Q: What does r2SCAN+rVV10 give for the NbS₂/single-layer MoS₂ junction?
A: The unrelaxed work of separation W_sep is 0.309 J m-2, the monolayer–substrate separation is 3.27 angstrom, the work function Φ of the contact is 6.30 eV and the vacuum level change (sheet-covered minus bare surface) is -0.347 eV.